Simulation summary

Task: estimate the LAK result for L12 NbZn₃.
Answer: density of states within about 0.2 eV of the Fermi level 0.344 states/eV per atom and mean Fermi velocity 5.515 10⁵ m/s